Calculations on a neutral Ta vacancy (site 1 of 3) in Ta4NbV3C8 in Pmm2 (32-atom cell) with r2SCAN yield a density of states within about 0.4 eV of the Fermi energy of 0.352 states/eV per atom.
With HSE06, we obtain for monoclinic Ir2In5 in C2/c a calculated E_g of 0.00 eV.
With r²SCAN+rVV10+SOC, we obtain for the cubic TlAt(001) surface in Fm-3m (10.5 Å film) an electron affinity of 3.42 eV.
With LDA, we obtain for trigonal NbW3S7Se in P3m1 a density of states within about 0.4 eV of the Fermi energy of 0.215 states/eV per atom.
With HSE12, we obtain for the tetragonal YNb2Ru3(110) surface in P4/mmm (6.7 Å film) a density of states within about 0.2 eV of the Fermi energy of 0.514 states/eV per atom.
Calculations on an isolated sheet of trigonal ZrP2O6F2 in P-3m1 (2 layers) with LDA yield an electron affinity of 4.00 eV.
With r2SCAN, we obtain for the point defect V_Mg^{0} in monoclinic Mg2CdZn2O5 in C2 (30-atom cell) a mean radial shift ⟨Δr⟩ of the defect's first neighbours (negative if inward) of 0.255 Å and a largest displacement of a host atom of 0.276 Å.
Calculations on the tetragonal Sr2CoWO6(100) surface (5.5 Å film) with r2SCAN (remark: not the ground state) yield a magnetic moment of 0.30 μB/atom.
With HSE06, we obtain for the point defect Br_Te in tetragonal ScSbTe in I4/mmm (1 in 10) a calculated occupied-unoccupied gap of 0.000 eV.
With HSE06, we obtain for the point defect V_O^{0} in rhombohedral La2ZnPtO6 in R-3 (30-atom cell, from the pure elements) (remark: doubtful: it includes the strain energy of another functional's geometry) an energy of formation of 2.68 eV.
With r2SCAN, we obtain for the trigonal Ru3Ir2Co(10-10) surface in P-3m1 (9.2 Å film) a magnetic moment of 0.47 μB/atom.
Calculations on the (311) surface of fluorite-type PtSn2 in Fm-3m (9.7 Å film) with r²SCAN+rVV10 yield an E_surf of 0.97 J m⁻².
Calculations on the cubic CaInF6(001) surface in Fm-3m (4.3 Å film) with vdW-DF3-opt1 yield a WF of 9.38 eV.
Calculations on a neutral H interstitial in WPt2Ni2 in C2/m (30-atom cell, from the pure elements) with BEEF-vdW (remark: doubtful: it includes the strain energy of another functional's geometry) yield an energy of formation of 0.61 eV.
Calculations on the point defect N_O (site 2 of 2) in tetragonal LuGe2TaO8 in I-4 (1 in 16) with LMBJ yield a net μ_spin per cell of 1 μB and a highest spin moment of any atom of 0.611 μB.
Calculations on triclinic W2OsTe4 in P-1 with r²SCAN+rVV10 (remark: doubtful: it includes the strain energy of another functional's geometry) yield a ΔE_f of -0.12 eV atom⁻¹.